Relaxed structures from a DFT study of an N vacancy near the interface of Al2SiO5 on GaN(0001)

They can include metastable forms and reference structures, such as a clean host or a free molecule. Learned potentials proposed many of the starting structures, and made any amorphous part.

A periodic cell (Al30Ga75H4N74O76Si15, charge +1), relaxed in r2SCAN:
274
Lattice="11.4785 0 0 -0.4415 11.47 0 0.5053 -0.5656 23.5528" pbc="T T T"
N 3.588 0.924 0.029
N 4.97 6.279 -0.002
N 7.242 8.608 0.036
N 0.997 10.135 0.039
N 0.469 1.664 0.059
N 2.695 3.962 0.084
N 8.078 5.552 0.076
N 10.285 7.846 0.063
N 9.384 10.872 0.074
Ga 8.461 0.726 0.49
Ga 5.386 1.49 0.493
Ga 7.574 3.73 0.541
Ga 3.628 7.54 0.493
Ga 5.851 9.836 0.549
Ga 10.686 3.004 0.639
Ga 4.504 4.503 0.554
Ga 1.414 5.294 0.622
Ga 9.881 6.003 0.604
Ga 6.707 6.832 0.593
Ga 2.819 10.554 0.582
Ga 2.242 2.189 0.684
Ga 0.586 8.334 0.654
Ga 8.94 9.083 0.715
Ga -0.329 11.379 0.713
N 8.474 0.687 2.477
N 5.397 1.448 2.479
N 7.599 3.74 2.513
N 3.614 7.566 2.539
N 5.85 9.881 2.523
N 2.296 2.192 2.613
N 10.692 2.979 2.589
N 4.508 4.493 2.562
N 1.426 5.293 2.579
N 9.824 6.038 2.567
N 6.728 6.812 2.586
N 0.567 8.33 2.591
N 8.948 9.097 2.636
N 2.761 10.615 2.552
N -0.342 11.376 2.633
Ga 4.946 6.29 3.008
Ga 6.719 0.19 3.163
Ga 3.646 0.922 3.192
Ga 0.529 1.699 3.245
Ga 8.915 2.464 3.168
Ga 5.843 3.223 3.158
Ga 2.739 3.994 3.191
Ga 11.14 4.764 3.209
Ga 8.052 5.516 3.176
Ga 1.878 7.056 3.229
Ga 10.276 7.815 3.226
Ga 7.159 8.605 3.199
Ga 4.087 9.349 3.17
Ga 1.007 10.115 3.232
Ga 9.353 10.898 3.22
N 6.72 0.189 5.127
N 8.924 2.465 5.126
N 5.83 3.256 5.119
N 8.021 5.53 5.135
N 4.085 9.325 5.137
N 3.637 0.923 5.152
N 0.545 1.698 5.193
N 2.759 4.005 5.151
N 11.138 4.761 5.156
N 1.899 7.051 5.176
N 10.278 7.824 5.174
N 7.142 8.578 5.153
N 0.995 10.117 5.181
N 9.363 10.884 5.167
Ga 11.576 -0.092 5.83
Ga 8.487 0.69 5.794
Ga 5.39 1.459 5.78
Ga 2.319 2.204 5.814
Ga 10.689 2.975 5.788
Ga 7.603 3.733 5.77
Ga 4.516 4.528 5.779
Ga 1.426 5.268 5.8
Ga 9.813 6.04 5.779
Ga 6.684 6.794 5.772
Ga 3.665 7.552 5.802
Ga 0.566 8.342 5.83
Ga 8.931 9.092 5.796
Ga 5.834 9.874 5.79
Ga 2.757 10.611 5.822
N 8.499 0.686 7.74
N 5.382 1.466 7.722
N 10.697 2.976 7.735
N 7.601 3.732 7.717
N 4.505 4.523 7.717
N 1.433 5.273 7.74
N 9.827 6.037 7.716
N 6.691 6.793 7.71
N 3.654 7.554 7.735
N 8.929 9.09 7.744
N 5.827 9.871 7.737
N 11.569 -0.099 7.791
N 2.309 2.204 7.777
N 0.572 8.354 7.777
N 2.751 10.611 7.781
Ga 6.719 0.2 8.346
Ga 8.051 5.529 8.311
Ga 3.642 0.92 8.414
Ga 0.523 1.695 8.396
Ga 8.938 2.471 8.379
Ga 5.826 3.248 8.365
Ga 2.747 4.004 8.396
Ga 11.148 4.757 8.363
Ga 4.944 6.28 8.427
Ga 1.886 7.052 8.394
Ga 10.275 7.822 8.367
Ga 7.154 8.585 8.361
Ga 4.075 9.33 8.429
Ga 9.35 10.866 8.427
Ga 0.991 10.136 8.477
N 8.07 5.55 10.232
N 6.71 0.226 10.265
N 8.946 2.49 10.335
N 5.81 3.267 10.306
N 11.166 4.754 10.309
N 1.899 7.053 10.322
N 10.306 7.811 10.3
N 7.141 8.565 10.295
N 3.638 0.912 10.379
N 0.502 1.691 10.356
N 2.743 4.005 10.36
N 4.937 6.259 10.369
N 4.07 9.295 10.376
N 9.308 10.854 10.403
N 0.979 10.168 10.486
Ga 5.403 1.465 10.939
Ga 2.287 2.203 10.888
Ga 7.596 3.794 10.856
Ga 9.829 6.039 10.86
Ga 6.718 6.779 10.899
Ga 0.581 8.32 10.949
Ga 5.844 9.883 10.898
Ga 8.438 0.711 10.967
Ga 10.697 3.004 10.983
Ga 1.431 5.299 10.968
Ga 8.908 9.016 11.008
Ga 11.486 -0.066 11.053
Ga 4.499 4.506 11.058
Ga 3.637 7.525 11.124
Ga 2.815 10.588 11.12
H 9.007 8.648 12.486
O 6.021 10.349 12.603
O 2.234 2.09 12.746
O 7.569 3.831 12.701
O 9.789 5.674 12.702
O 6.835 6.405 12.681
O 8.349 1.083 12.833
O 5.455 1.817 12.795
O 0.956 8.18 12.755
O 11.089 0.371 12.903
O 11.1 3.157 12.884
O 4.159 4.161 12.919
O 1.183 5.452 12.865
O 3.567 7.073 12.897
O 3.31 10.422 12.882
Al 7.112 2.259 13.411
Al 0.616 1.778 13.518
Al 11.135 4.832 13.496
Al 8.188 5.429 13.512
Al 3.865 2.236 13.606
Al 2.153 6.652 13.8
Al 9.506 0.179 13.887
O 8.14 10.09 14.02
Si 6.452 10.08 14.097
Si 0.55 8.822 14.185
Al 6.348 7.045 14.288
O 1.331 10.208 14.437
Si 2.873 10.789 14.377
Si 4.279 4.761 14.455
O 10.491 8.884 14.477
O 3.463 0.887 14.639
O 8.124 7.033 14.621
O 5.936 8.653 14.623
O 8.763 4.472 14.877
O 5.563 5.595 14.851
Al 8.834 8.63 14.858
O 7.112 2.407 15.081
O 4.088 3.247 15.139
O 2.95 5.511 15.105
O 1.157 7.544 15.084
O 6.474 -0.274 15.155
O 0.789 1.738 15.19
O 11.194 5.25 15.271
O 9.732 0.756 15.465
O 3.552 10.274 15.841
Si 9.763 4.759 16.037
Al 0.095 6.761 16.435
O 8.623 9.22 16.433
Al 5.61 -0.371 16.644
Al 1.065 0.838 16.576
Si 6.677 2.446 16.576
O 5.312 1.527 16.844
Al 3.635 2.405 16.756
O 10.105 3.378 16.875
O 0.755 10.589 16.876
Al 9.497 1.372 17.009
O 1.767 3.519 16.984
Al 2.774 5.049 16.97
O 9.691 6.119 16.959
O 6.615 3.9 17.223
O 2.692 0.986 17.301
O 1.46 6.188 17.421
O 11.154 8.156 17.404
Al 2.654 10.644 17.389
O 7.781 1.615 17.527
Al 11.713 3.252 17.723
O 4.011 3.897 17.748
O 3.891 6.627 17.692
O 6.704 6.796 17.735
Si 8.142 9.704 17.84
O 6.529 10.133 17.758
O 11.307 1.398 17.889
Si 0.387 9.433 17.971
O 9.364 -0.276 18.234
Al 8.428 6.747 18.226
O 2.022 9.066 18.192
O 4.209 10.812 18.212
Al 2.407 7.337 18.44
Si 5.315 6.912 18.524
Al 5.564 4.091 18.59
O 8.433 8.452 18.844
O 11.317 4.108 19.191
Al 5.44 10.075 19.215
O 11.243 10.198 19.215
Al 10.749 0.152 19.253
O 8.816 5.319 19.275
O 4.962 8.31 19.301
Al 7.537 1.727 19.378
O 9.158 2.549 19.463
O 6.2 2.824 19.641
O 5.379 5.593 19.553
Si 9.749 4.099 19.67
O 7.093 0.08 19.958
O 2.079 6.964 20.046
O 10.679 0.901 20.906
O 5.352 10.031 21.084
O 1.75 -0.369 21.302
O 7.656 1.964 21.349
O 1.413 2.563 21.303
O 10.107 3.826 21.302
O 2.331 4.72 21.302
O 9.394 7.29 21.3
O 6.359 7.49 21.348
O 8.045 9.86 21.345
O 4.608 2.6 21.42
O 2.93 9.042 21.361
Al 9.431 2.144 21.528
Si 6.238 2.927 21.502
Al 0.458 4.228 21.546
O 6.689 4.473 21.512
Al 5.667 5.871 21.479
O 0.305 6.03 21.474
Si 2.409 6.349 21.488
O 4.049 6.674 21.52
Al 4.611 8.435 21.497
O 0.232 8.651 21.452
Si 6.758 10.807 21.474
Al 7.937 8.139 21.674
Al 0.827 0.988 21.753
Al 3.047 3.197 21.784
Si 1.522 9.593 21.811
Si 10.88 7.316 21.856
H 4.044 0.36 22.561
H 8.551 4.996 22.608
H 9.894 10.229 22.608
N 7.18 -0.343 23.255
N 9.466 1.933 23.428
N 6.316 2.687 23.423
N 2.311 6.519 23.373
N 11.693 4.168 23.505
N 4.632 8.74 23.487

A periodic cell (Al30Ga75H4N74O76Si15, charge +2, net moment 1 μB), relaxed in r2SCAN:
274
Lattice="11.4785 0 0 -0.4415 11.47 0 0.5053 -0.5656 23.5528" pbc="T T T"
N 3.596 0.923 0.045
N 8.094 5.542 0.039
N 1.012 10.134 0.046
N 0.476 1.665 0.056
N 2.695 3.95 0.075
N 10.302 7.84 0.051
N 9.4 10.877 0.065
Ga 8.477 0.733 0.48
Ga 5.397 1.477 0.5
Ga 7.574 3.727 0.537
N 4.963 6.285 0.52
Ga 3.588 7.58 0.514
Ga 10.695 3.006 0.638
Ga 4.488 4.439 0.582
Ga 1.431 5.292 0.629
Ga 9.895 6 0.607
Ga 6.779 6.857 0.562
Ga 5.885 9.84 0.556
Ga 2.824 10.57 0.612
Ga 2.244 2.183 0.696
Ga 0.591 8.334 0.663
Ga 8.957 9.088 0.699
Ga -0.318 11.382 0.714
N 8.482 0.691 2.47
N 5.41 1.437 2.488
N 7.603 3.744 2.514
Ga 4.96 6.298 2.543
N 5.863 9.876 2.528
N 2.293 2.192 2.624
N 10.698 2.981 2.589
N 4.498 4.434 2.608
N 1.44 5.296 2.588
N 9.84 6.035 2.567
N 6.807 6.833 2.593
N 3.57 7.62 2.58
N 0.562 8.333 2.598
N 8.958 9.107 2.624
N 2.767 10.627 2.571
N -0.335 11.378 2.634
Ga 6.733 0.185 3.164
Ga 3.652 0.933 3.199
Ga 0.53 1.698 3.248
Ga 8.92 2.468 3.166
Ga 5.852 3.215 3.169
Ga 2.742 3.991 3.211
Ga 11.153 4.764 3.21
Ga 8.065 5.519 3.179
Ga 1.877 7.062 3.246
Ga 10.275 7.818 3.222
Ga 7.177 8.604 3.204
Ga 4.093 9.359 3.187
Ga 1.011 10.116 3.239
Ga 9.361 10.902 3.214
N 6.731 0.18 5.133
N 8.928 2.464 5.128
N 5.85 3.234 5.137
N 8.046 5.516 5.146
N 3.64 0.935 5.163
N 0.541 1.695 5.197
N 2.741 3.997 5.173
N 11.149 4.758 5.161
N 1.877 7.051 5.197
N 10.271 7.825 5.176
N 7.156 8.597 5.164
N 4.092 9.353 5.158
N 0.996 10.119 5.191
N 9.369 10.89 5.166
Ga 11.576 -0.09 5.839
Ga 8.494 0.691 5.801
Ga 5.403 1.431 5.796
Ga 2.302 2.188 5.831
Ga 10.689 2.974 5.796
Ga 7.616 3.726 5.79
Ga 4.486 4.371 5.835
Ga 1.423 5.267 5.826
Ga 9.841 6.036 5.792
Ga 6.84 6.835 5.824
Ga 0.542 8.354 5.846
Ga 8.949 9.111 5.81
Ga 5.843 9.878 5.816
Ga 2.748 10.636 5.84
Ga 3.552 7.667 5.865
N 8.5 0.685 7.747
N 5.384 1.46 7.735
N 10.698 2.974 7.742
N 7.606 3.729 7.732
N 4.505 4.511 7.739
N 9.83 6.038 7.727
N 6.702 6.796 7.729
N 11.57 -0.101 7.799
N 2.307 2.201 7.789
N 1.432 5.274 7.76
N 3.645 7.563 7.763
N 0.567 8.356 7.79
N 8.931 9.09 7.755
N 5.829 9.87 7.758
N 2.749 10.612 7.796
Ga 8.063 5.519 8.335
Ga 6.725 0.2 8.367
Ga 3.642 0.921 8.432
Ga 0.519 1.691 8.411
Ga 8.943 2.465 8.393
Ga 5.838 3.235 8.388
Ga 2.734 3.999 8.42
Ga 11.145 4.752 8.379
Ga 4.944 6.28 8.424
Ga 1.87 7.052 8.422
Ga 10.273 7.822 8.389
Ga 7.159 8.596 8.391
Ga 9.352 10.868 8.441
Ga 4.077 9.345 8.46
Ga 0.989 10.137 8.497
N 8.069 5.547 10.247
N 6.711 0.223 10.282
N 8.945 2.486 10.345
N 5.811 3.263 10.317
N 11.162 4.751 10.319
N 1.892 7.055 10.34
N 10.304 7.811 10.319
N 7.142 8.565 10.317
N 3.637 0.912 10.391
N 0.499 1.687 10.367
N 2.737 4.003 10.37
N 4.935 6.26 10.362
N 4.068 9.299 10.398
N 9.308 10.852 10.41
N 0.977 10.166 10.504
Ga 2.283 2.2 10.901
Ga 7.597 3.79 10.868
Ga 9.829 6.037 10.875
Ga 6.714 6.777 10.912
Ga 5.844 9.882 10.924
Ga 8.441 0.707 10.982
Ga 5.402 1.461 10.954
Ga 10.695 3 10.995
Ga 1.426 5.297 10.978
Ga 0.577 8.321 10.976
Ga 8.91 9.019 11.029
Ga 11.481 -0.069 11.068
Ga 4.498 4.507 11.056
Ga 3.636 7.523 11.132
Ga 2.811 10.593 11.14
H 9.019 8.674 12.509
O 6.015 10.342 12.628
O 7.561 3.825 12.709
O 9.781 5.667 12.71
O 6.82 6.4 12.69
O 8.352 1.072 12.843
O 5.453 1.811 12.805
O 2.23 2.078 12.756
O 0.95 8.181 12.786
O 11.078 0.361 12.912
O 11.098 3.15 12.889
O 4.155 4.16 12.902
O 1.167 5.461 12.861
O 3.555 7.073 12.899
O 3.305 10.455 12.901
Al 7.114 2.25 13.413
Al 0.608 1.767 13.522
Al 11.131 4.824 13.497
Al 8.179 5.43 13.516
Al 3.863 2.235 13.606
Al 2.123 6.676 13.791
Al 9.499 0.166 13.91
Si 6.435 10.071 14.124
O 8.122 10.083 14.059
Si 0.535 8.836 14.214
Al 6.342 7.042 14.304
Si 4.257 4.772 14.431
O 1.32 10.225 14.447
Si 2.861 10.807 14.396
O 10.476 8.91 14.505
O 8.121 7.034 14.618
O 5.917 8.645 14.65
O 3.458 0.906 14.673
O 8.732 4.472 14.882
O 5.533 5.603 14.853
Al 8.822 8.627 14.888
O 7.142 2.354 15.084
O 4.077 3.259 15.121
O 2.912 5.503 15.066
O 1.133 7.551 15.109
O 6.451 -0.283 15.177
O 0.767 1.706 15.193
O 11.188 5.229 15.269
O 9.724 0.721 15.496
O 3.531 10.277 15.856
Si 9.753 4.741 16.024
Al 11.555 6.75 16.454
O 8.61 9.164 16.485
Al 1.016 0.791 16.573
Si 6.663 2.424 16.562
Al 5.577 -0.352 16.657
Al 3.571 2.384 16.707
O 5.281 1.532 16.838
O 10.081 3.354 16.852
O 1.745 3.496 16.919
Al 2.735 5.031 16.904
O 9.699 6.107 16.946
O 0.721 10.548 16.887
Al 9.468 1.369 17.025
O 6.59 3.896 17.164
O 2.647 0.965 17.299
O 1.452 6.169 17.422
Al 2.624 10.635 17.4
O 3.885 6.643 17.527
O 11.135 8.121 17.465
O 7.753 1.626 17.556
O 6.744 6.837 17.553
Al 11.7 3.232 17.68
O 3.958 3.885 17.712
O 6.526 10.17 17.792
O 11.288 1.388 17.891
Si 8.128 9.704 17.875
Si 0.369 9.41 18.006
Al 8.436 6.766 18.171
O 2.011 9.052 18.21
O 4.182 10.82 18.223
O 9.354 -0.287 18.251
Si 5.327 6.96 18.278
Al 2.438 7.324 18.399
Al 5.517 4.064 18.496
O 8.383 8.439 18.889
O 11.312 4.145 19.115
O 4.969 8.283 19.146
Al 5.399 10.029 19.188
O 11.234 10.197 19.242
Al 10.737 0.153 19.261
O 8.786 5.333 19.26
O 5.401 5.64 19.335
Al 7.526 1.813 19.408
O 9.175 2.575 19.444
Si 9.764 4.129 19.632
O 6.178 2.921 19.652
O 7.117 0.184 20.041
O 2.224 6.926 20.019
O 10.68 0.918 20.909
O 5.394 9.986 21.034
Al 5.658 5.967 21.059
O 1.773 -0.368 21.311
O 7.67 2.165 21.347
O 1.413 2.565 21.297
O 10.148 3.866 21.267
O 2.384 4.702 21.307
O 9.442 7.271 21.28
O 6.39 7.515 21.29
O 8.082 9.877 21.323
O 4.589 2.456 21.424
O 0.273 8.645 21.441
O 2.955 9.027 21.375
Al 9.448 2.19 21.518
Si 6.171 2.95 21.529
O 0.394 6.048 21.458
Si 2.436 6.331 21.49
Si 6.78 10.801 21.459
Al 0.492 4.23 21.556
O 6.368 4.553 21.643
O 4.117 6.649 21.598
Al 7.989 8.152 21.607
Al 4.622 8.455 21.597
Al 0.831 0.985 21.749
Al 3.062 3.157 21.777
Si 10.924 7.312 21.848
Si 1.547 9.596 21.82
H 4.053 0.374 22.577
H 8.612 4.991 22.572
H 9.909 10.241 22.598
N 7.192 -0.344 23.238
N 9.475 1.945 23.419
N 6.311 2.676 23.432
N 2.32 6.523 23.37
N 11.71 4.173 23.503
N 7.77 8.058 23.535
N 4.653 8.76 23.511

A periodic cell (Al30Ga75H4N74O76Si15, charge +3), relaxed in r2SCAN:
274
Lattice="11.4785 0 0 -0.4415 11.47 0 0.5053 -0.5656 23.5528" pbc="T T T"
N 3.599 0.921 0.04
N 8.097 5.539 0.039
N 10.305 7.838 0.047
N 1.015 10.132 0.042
N 0.479 1.665 0.052
N 2.698 3.949 0.072
N 9.403 10.877 0.06
Ga 8.48 0.732 0.47
Ga 5.399 1.473 0.491
Ga 7.577 3.724 0.528
N 4.967 6.283 0.519
Ga 6.784 6.857 0.546
Ga 3.591 7.577 0.489
Ga 5.889 9.84 0.541
Ga 10.697 3.006 0.627
Ga 4.49 4.436 0.569
Ga 1.432 5.29 0.616
Ga 9.901 5.997 0.592
Ga 2.826 10.568 0.597
Ga 2.245 2.181 0.684
Ga 0.593 8.335 0.654
Ga 8.961 9.088 0.684
Ga -0.314 11.381 0.703
N 8.485 0.69 2.467
N 5.413 1.432 2.486
N 7.607 3.742 2.514
Ga 4.963 6.298 2.515
N 5.865 9.873 2.523
N 2.294 2.191 2.618
N 10.699 2.98 2.584
N 4.502 4.436 2.618
N 1.443 5.295 2.584
N 9.846 6.033 2.56
N 6.808 6.83 2.598
N 3.576 7.617 2.588
N 0.563 8.334 2.595
N 8.962 9.107 2.615
N 2.767 10.628 2.565
N -0.332 11.377 2.627
Ga 6.738 0.181 3.152
Ga 3.654 0.933 3.184
Ga 0.529 1.696 3.232
Ga 8.923 2.466 3.157
Ga 5.855 3.21 3.151
Ga 2.743 3.988 3.19
Ga 11.157 4.759 3.197
Ga 8.073 5.515 3.158
Ga 1.877 7.062 3.227
Ga 10.275 7.816 3.205
Ga 7.182 8.605 3.181
Ga 4.094 9.361 3.165
Ga 1.012 10.117 3.226
Ga 9.365 10.903 3.199
N 6.742 0.164 5.127
N 8.929 2.463 5.125
N 5.866 3.21 5.13
N 8.072 5.5 5.137
N 3.642 0.949 5.158
N 0.531 1.689 5.187
N 2.726 3.985 5.164
N 11.166 4.747 5.154
N 1.854 7.05 5.189
N 10.256 7.823 5.169
N 7.166 8.613 5.152
N 4.092 9.376 5.151
N 0.997 10.119 5.187
N 9.375 10.899 5.156
Ga 11.575 -0.089 5.838
Ga 8.499 0.693 5.8
Ga 5.419 1.392 5.795
Ga 2.273 2.167 5.831
Ga 10.688 2.969 5.795
Ga 7.625 3.716 5.798
Ga 1.426 5.262 5.834
Ga 9.881 6.021 5.789
Ga 0.506 8.365 5.843
Ga 8.968 9.141 5.808
Ga 5.847 9.876 5.825
Ga 2.735 10.672 5.839
Ga 4.435 4.137 5.891
Ga 7.074 6.897 5.878
Ga 3.382 7.832 5.924
N 8.502 0.682 7.745
N 5.385 1.457 7.733
N 10.699 2.971 7.74
N 7.608 3.724 7.735
N 4.505 4.502 7.731
N 9.832 6.035 7.723
N 6.708 6.793 7.716
N 11.571 -0.103 7.797
N 2.307 2.199 7.788
N 1.433 5.271 7.762
N 3.64 7.566 7.758
N 0.566 8.354 7.786
N 8.931 9.089 7.751
N 5.829 9.868 7.761
N 2.75 10.611 7.794
Ga 6.73 0.2 8.375
Ga 3.643 0.92 8.442
Ga 0.517 1.688 8.419
Ga 8.949 2.458 8.402
Ga 5.851 3.224 8.407
Ga 2.722 3.994 8.44
Ga 11.145 4.745 8.389
Ga 8.073 5.503 8.352
Ga 4.944 6.277 8.409
Ga 1.855 7.044 8.44
Ga 10.271 7.82 8.396
Ga 7.162 8.607 8.409
Ga 9.355 10.869 8.448
Ga 4.082 9.357 8.479
Ga 0.987 10.138 8.505
N 6.712 0.22 10.285
N 8.946 2.482 10.349
N 5.811 3.261 10.325
N 11.162 4.748 10.322
N 8.069 5.544 10.252
N 4.935 6.257 10.342
N 1.889 7.051 10.345
N 10.303 7.808 10.32
N 7.142 8.562 10.323
N 3.638 0.908 10.395
N 0.5 1.685 10.368
N 2.737 4.001 10.378
N 4.069 9.296 10.404
N 9.309 10.851 10.41
N 0.977 10.164 10.504
Ga 2.282 2.195 10.911
Ga 7.6 3.785 10.882
Ga 9.831 6.035 10.886
Ga 6.713 6.773 10.917
Ga 5.844 9.882 10.938
Ga 8.442 0.703 10.993
Ga 5.402 1.455 10.966
Ga 10.695 2.997 11.006
Ga 1.423 5.293 10.995
Ga 0.574 8.321 10.986
Ga 8.912 9.02 11.037
Ga 11.481 -0.07 11.078
Ga 4.499 4.506 11.067
Ga 3.634 7.519 11.134
Ga 2.808 10.589 11.153
H 9.028 8.689 12.516
O 6.03 10.352 12.632
O 7.562 3.82 12.717
O 9.78 5.663 12.714
O 6.814 6.392 12.69
O 8.357 1.067 12.848
O 5.456 1.807 12.81
O 2.231 2.073 12.76
O 0.949 8.178 12.788
O 11.079 0.358 12.915
O 11.1 3.146 12.892
O 4.157 4.155 12.904
O 1.162 5.456 12.869
O 3.554 7.055 12.892
O 3.311 10.43 12.905
Al 7.118 2.243 13.422
Al 0.609 1.763 13.531
Al 11.125 4.819 13.512
Al 8.178 5.426 13.527
Al 3.864 2.226 13.614
Al 2.128 6.665 13.802
Al 9.502 0.159 13.921
Si 6.439 10.068 14.132
O 8.126 10.074 14.074
Si 0.535 8.829 14.219
Al 6.337 7.037 14.307
Si 4.261 4.762 14.438
O 1.318 10.219 14.447
Si 2.863 10.793 14.401
O 10.476 8.893 14.511
O 8.116 7.026 14.618
O 5.909 8.641 14.641
O 3.462 0.892 14.667
O 8.757 4.461 14.879
O 5.539 5.592 14.854
Al 8.824 8.616 14.904
O 7.149 2.353 15.09
O 4.077 3.249 15.124
O 2.916 5.497 15.071
O 1.141 7.547 15.11
O 6.454 -0.285 15.182
O 0.773 1.712 15.199
O 11.196 5.23 15.279
O 9.732 0.723 15.502
O 3.533 10.269 15.86
Si 9.761 4.741 16.035
Al 0.08 6.752 16.459
O 8.606 9.138 16.504
Al 1.021 0.799 16.582
Si 6.67 2.424 16.568
Al 5.577 -0.352 16.66
Al 3.579 2.387 16.721
O 5.287 1.533 16.844
O 10.088 3.362 16.876
O 1.746 3.496 16.939
Al 2.735 5.031 16.913
O 9.698 6.112 16.948
O 0.722 10.554 16.891
Al 9.475 1.365 17.033
O 6.6 3.897 17.166
O 2.654 0.967 17.301
O 1.453 6.171 17.428
Al 2.624 10.636 17.403
O 3.887 6.649 17.527
O 11.137 8.125 17.464
O 7.76 1.628 17.562
O 6.743 6.845 17.556
Al 11.705 3.235 17.707
O 3.966 3.891 17.712
O 6.527 10.166 17.797
O 11.29 1.389 17.901
Si 8.127 9.699 17.888
Si 0.371 9.413 18.007
Al 8.436 6.771 18.172
O 2.012 9.055 18.212
O 4.182 10.822 18.225
O 9.358 -0.292 18.253
Si 5.326 6.964 18.282
Al 2.44 7.329 18.398
Al 5.525 4.07 18.495
O 8.376 8.439 18.913
O 11.322 4.142 19.152
O 4.965 8.282 19.163
Al 5.396 10.028 19.189
O 11.236 10.194 19.247
Al 10.739 0.148 19.265
O 8.786 5.336 19.261
O 5.402 5.642 19.336
Al 7.528 1.815 19.409
O 9.177 2.578 19.457
Si 9.76 4.134 19.644
O 6.182 2.926 19.656
O 7.127 0.188 20.042
O 2.233 6.93 20.019
O 10.679 0.917 20.911
O 5.401 9.989 21.034
Al 5.657 5.966 21.056
O 1.777 -0.367 21.31
O 1.416 2.563 21.291
O 10.137 3.873 21.281
O 2.389 4.699 21.3
O 9.448 7.262 21.278
O 6.391 7.513 21.291
O 8.091 9.88 21.328
O 7.668 2.166 21.354
O 4.592 2.449 21.428
O 0.277 8.645 21.438
O 2.961 9.031 21.374
Al 9.447 2.191 21.512
Si 6.171 2.95 21.522
Al 0.493 4.226 21.528
O 0.407 6.05 21.457
Si 2.434 6.327 21.485
Si 6.787 10.804 21.456
O 4.119 6.647 21.608
Al 7.995 8.152 21.584
Al 4.628 8.453 21.58
Al 0.833 0.985 21.742
O 6.361 4.553 21.653
Al 3.064 3.154 21.769
Si 10.93 7.311 21.84
Si 1.552 9.597 21.812
H 4.057 0.374 22.571
H 8.617 4.985 22.571
H 9.91 10.244 22.593
N 7.197 -0.346 23.239
N 9.476 1.943 23.418
N 6.313 2.674 23.438
N 2.32 6.52 23.371
N 11.713 4.17 23.493
N 7.774 8.056 23.527
N 4.656 8.759 23.506
